{"formula": "O vacancy with 2 added F atoms near the amorphous Al2O3/amorphous InGaZn4O7 interface", "case": "in the amorphous Al2O3, 1.9 Å away from interface 1", "xc": "r2SCAN", "remark": "one site in one model; a lower structure may be missing; not checked against measurements", "binding energy (positive if bound) relative to 2 free F atoms (Fermi level at the VBM of amorphous InGaZn4O7) [eV]": 6.52, "binding energy (positive if bound) relative to 2 free F atoms (Fermi level at mid-gap of amorphous InGaZn4O7) [eV]": 7.85, "binding energy (positive if bound) relative to 2 free F atoms (Fermi level at the CBM of amorphous InGaZn4O7) [eV]": 9.17}
{"formula": "Cu3Al", "sg": "Pmmn, orthorhombic", "case": "substitutional Cu on the Al sublattice paired with a single Al vacancy, a < b setting", "xc": "r2SCAN", "remark": "not checked against measurements; its lowest form is Cu vacancy plus 2 × Cu on Al's site", "migration volume (along b) [Å³]": 2.5, "Vineyard attempt frequency (along b) [THz]": 5.6, "magnitude of the saddle's imaginary frequency (along b) [THz]": 2.5}
{"formula": "second intermediate in the aqueous cleavage of the Si-N bond of Si(OH)3-N(SiH3)2 (a cluster model of silicon nitride) by F⁻ with NH4⁺", "case": "3 further explicit waters, etchant at 1 mol/L, its parts already together, associative path; at this point: adduct", "xc": "B3LYP-D4/C-PCM", "Si-N distance (bond to the leaving group) [Å]": 2.021, "Si-F distance (new bond) [Å]": 1.704, "angle between the new bond and the bond to the leaving group [degrees]": 178}
{"formula": "a-InGaZnO4 at a low density of 5.53 g/cm³", "case": "O atom (neighbours Ga at 1.84 Å (which has 4 O), Ga at 1.87 Å (4 O), In at 2.18 Å (6 O)), defect-free, melt-quenched sample 4", "xc": "r2SCAN", "remark": "not checked against measurements; a learned potential made the glass", "initial-state O 1s binding-energy shift (relative to its element's mean in the defect-free film) [eV]": 0.11}
{"formula": "hydroxylated monoclinic ZrO2 (-111) surface with a bridging OH density of 4.5 nm⁻²", "case": "reaction O-H* + Hf(NO3)4 → O-Hf(NO3)3* + HNO3, 1.33 nm² slab cell, gas phase at 10 Pa", "xc": "transition-state theory on ωB97M-V//r2SCAN+rVV10", "remark": "r2SCAN+rVV10 missed its lab check on sticking probabilities; a higher saddle may lie on the way; a lower path may exist; includes a rearrangement of the surface; the adsorbed molecule has a nearly broken bond; the saddle may be that of another motion", "Arrhenius activation energy of the reaction from the adsorbed state (250 °C) [eV]": 1.77, "log10 of the rate constant of the reaction from the adsorbed state in s⁻¹ (250 °C)": -3.8}
{"formula": "aqueous equilibrium [SiF4(OH)]⁻ + HF ⇌ [SiF5(H2O)]⁻", "xc": "ωB97M-V/SMD//B3LYP-D4 with no outer waters", "remark": "not checked against measurements, and ωB97M-V/SMD's mean absolute error on binding constants is 8.1 log units", "log10 of the equilibrium constant at 25 °C": 4.4, "standard Gibbs energy of reaction at 25 °C [kJ/mol]": -25.3}
{"formula": "amorphous In-Zn mixed oxide with a molar In-to-Zn ratio of 1:3", "case": "H atom (neighbours Zn at 1.59 Å (which has 3 O), Zn at 1.72 Å (4 O); nearest O at 2.71 and 2.73 Å; H at 2.17 Å) at an O vacancy holding two H (charge 0; as two H on metals; the missing O was bonded to 2 In and 2 Zn; nearest metals Zn at 1.9 Å, Zn at 2.3 Å, In at 2.4 Å, In at 2.6 Å and Zn at 2.7 Å)", "xc": "r2SCAN", "remark": "such values missed their lab check, which had only other elements; a learned potential made the glass; includes a lasting rearrangement of the glass; the sign means little, as η is near 1", "quadrupole coupling C_Q of ²H [MHz]": 0.051, "field-gradient asymmetry η": 0.93}
{"formula": "gaseous TiHF⁻", "case": "doublet, anion of: fluorohydridotitanium", "xc": "ωB97X-D3(BJ)", "remark": "a ground state's spin is unsure", "Hirshfeld charge on the Ti atom [e]": -0.37, "Hirshfeld charge on the H atom [e]": -0.27, "Hirshfeld charge on the F atom [e]": -0.36, "Hirshfeld spin population on the Ti atom": 1.02, "Hirshfeld spin population on the H atom": -0.02, "Hirshfeld spin population on the F atom": 0.01}